Computed values

crystal & symmetry & case & expt. & theory & result \\
\hline
MgIn$_2$Se$_4$ & I$\bar{4}$2m & -0.8% biaxial strain in the (110) plane & - & r2SCAN & computed minimum vertical band gap 1.520 eV \\
open-framework Si (Si24) & Cmcm & - & band gap = 1.3 eV (Si24, orthorhombic, direct, approximate value) & TASK & computed energy band gap 0.93 eV \\